Computed values

Within r2SCAN+D3(BJ)-ATM, wurtzite CdS in P63mc (-2% uniaxial strain along [0001]) is found to have a softest optical mode frequency at q = 0 (negative if unstable) of 40.67 1/cm, a relative permittivity εr (electronic contribution, averaged over directions) of 5.391 and a long-wavelength refractive index n∞ averaged over polarisation directions of 2.322. When unstrained CdS (P63mc) is measured, the electronic permittivity is 5.2 and the refractive index is 2.34 (single crystal, typical approximate value).

ordered Ga0.2Sc0.8N in Imm2 was studied in r2SCAN meta-GGA, where its density equals 3.841 g/cm3, its average nearest-neighbor distance equals 2.051 angstrom, its a-axis lattice constant equals 3.390 angstrom, its lattice parameter b equals 17.03 angstrom, its c-axis lattice parameter equals 4.787 angstrom and its mean Sc-site bond distance (CN = 4) equals 2.099 angstrom.

Within PET-OMat-S (machine-learned potential), CaCuIn5 in P4/mmm is found to have a softest optical mode frequency at q = 0 (negative if unstable) of 48.38 1/cm.

AgAl2S3I in Cm was studied in HSE06 hybrid DFT, where its calculated direct band gap equals 2.935 eV.

InPS2Se2 in P1 was studied in B1WC, where its volume per atom equals 25.5 Å³ per atom.

SrScAlTeSe3 in Aem2 was studied in HISS, where its calculated electronic band gap equals 3.34 eV.

CsRb2At3 in P-3m1 was studied in DFT (PBEsol), where its ε(0) equals 5.6.

Within r2SCAN meta-GGA, HfTaNbAl9 in Fmm2 is found to have an electron-phonon coupling strength λ of 0.170 and a conduction-electron mean free path at room temperature of 15.26 nm.

Within DFT-LDA, MgLu2SiO6 in I4/m is found to have a calculated electronic band gap of 3.83 eV.

Within HSE06 hybrid DFT, barium metavanadate in C2/m is found to have a formation energy per atom of -2.67 eV/atom. Experimentally, BaV2O6 (C222) has a formation enthalpy of -2282 kJ/mol (298 K).

Within HSE06 hybrid DFT, Y2SiMoO8 in I-4 (+2.4% isotropic strain within the (001) plane) is found to have a calculated direct band gap of 3.804 eV.

NbWRu6Si4 in I4/mmm was studied in DFT (PBEsol), where its DOS within ~0.4 eV of EF equals 0.503 states/eV per atom.

Within optB88-vdW, TiMoN in P4/nmm is found to have a formation energy per atom of -1.38 eV/atom.

Within r2SCAN+D3(BJ), K3Ag3As2 in R-3m is found to have an ε(0) of 11.7.

Cu2ZnSnSe2S2 in Cmm2 was studied in HSE06 hybrid DFT, where its formation energy per atom equals -0.55 eV/atom.

beryllium selenide in P42/mnm (+2% strain along the [001] axis, no transverse cell relaxation) was studied in PBEsol0, where its calculated direct band gap equals 4.689 eV, its strain energy per atom equals 3.309 meV atom⁻¹ and its stress along the uniaxial loading direction (positive for tension) equals 3.192 GPa. When unstrained BeSe (zincblende, F-43m) is measured, the smallest direct gap is 5.5 eV (direct gap at zone centre).